compound & system & functional & result \\
\hline
first transition state in the aqueous oxidation of the Ge-Ge bond of GeH(OH)2-GeH3 (a cluster model of germanium) by H2O2 with NH3 & 3 further explicit waters, etchant at 1 mol/L, its parts already together, multistep oxidation; at this point: Ge-O forms and H transfer & B3LYP-D4/C-PCM & germanium–germanium separation along the bond to the leaving group 2.436 Å; absolute value of the imaginary frequency 715 cm⁻¹; incipient Ge–O bond length 2.492 Å; angle between the forming bond and the leaving-group bond 80 deg \\
first transition state in the aqueous oxidation of the Ge-Ge bond of Ge(OGeH3)2(GeH3)-GeH3 (a cluster model of germanium under its native oxide) by peracetic acid & 3 further explicit waters, etchant at 1 mol/L, multistep oxidation; at this point: Ge-O forms and 4 H transfers & B3LYP-D4/C-PCM & germanium–germanium separation along the bond to the leaving group 2.449 Å; absolute value of the imaginary frequency 552 cm⁻¹; incipient Ge–O bond length 2.270 Å; angle between the forming bond and the leaving-group bond 88 deg \\
first intermediate in the aqueous oxidation of the Ge-Ge bond of Ge(OH)F2-GeH3 (a cluster model of germanium) by peracetic acid & 3 further explicit waters, etchant at 1 mol/L, multistep oxidation; at this point: with the bond broken and nothing in its place & B3LYP-D4/C-PCM & germanium–germanium separation along the bond to the leaving group 6.819 Å \\
intermediate in the aqueous cleavage of the Ge-Ge bond of GeH2(GeH3)-GeH3 (a cluster model of germanium) by water & 4 further explicit waters, in pure water, direct path with no adduct; at this point: with the bond broken and a new group on the center & B3LYP-D4/C-PCM & germanium–germanium separation along the bond to the leaving group 6.111 Å; internuclear separation R(Ge–O) of the new bond 1.848 Å; angle subtended at the central atom by the added group and the leaving group 13 deg \\
the first intermediate in the aqueous oxidation of the Ge-Ge bond of Ge(OH)F2-GeH3 (a cluster model of germanium) by H2O2 & 3 further explicit waters, etchant at 1 mol/L, multistep oxidation; at this point: with the bond broken and nothing in its place & B3LYP-D4/C-PCM & germanium–germanium separation along the bond to the leaving group 5.435 Å \\
first intermediate in the aqueous cleavage of the Ge-Ge bond of Ge(OH)3-GeH3 (a cluster model of germanium) by NH2O⁻ & 3 further explicit waters, etchant at 1 mol/L, associative path; at this point: adduct & B3LYP-D4/C-PCM & germanium–germanium separation along the bond to the leaving group 2.446 Å \\
the third transition state in the aqueous cleavage of the Ge-Ge bond of Ge(OGeH3)2(GeH3)-GeH3 (a cluster model of germanium under its native oxide) by OH⁻ & 3 further explicit waters, etchant at 1 mol/L, associative path; at this point: H transfer & B3LYP-D4/C-PCM & germanium–germanium separation along the bond to the leaving group 4.109 Å; absolute value of the imaginary frequency 1394 cm⁻¹ \\